Calculated properties

## MnSiO3 [R-3], -0.8% biaxial strain in the (0001) plane
DFT-HSE06 results
cell length a: 4.741 angstrom
unit cell dimension c: 14.41 angstrom
density: 4.654 g/cm^3
average distance from each atom to its closest neighbor: 1.823 angstrom
shortest bond length from O to its first coordination sphere: 1.765 angstrom
d_max from O to its first coordination shell: 2.054 angstrom
observed: unstrained MnSiO3 (rhodonite, triclinic, P-1): density = 3.72 g/cm³